Calculated properties

When Sc2In3N5 (R3m) is calculated with optPBE-vdW (remark: doubtful: it includes the strain energy of another functional's geometry), the formation energy is -0.68 eV atom⁻¹. When ZrRh₈Sb₂ (Immm) is calculated with DFT-r2SCAN, the formation energy is -0.41 eV atom⁻¹. We ran MS2 on ordered BaTe₀.₂₅Se₀.₇₅ (Im3̄m) (remark: doubtful: it includes the strain energy of another functional's geometry) and found that its formation energy is -1.92 eV atom⁻¹. We ran r2SCAN+rVV10 on CsK₂At₃ (P3̄m1) and found that its formation energy is -1.71 eV atom⁻¹.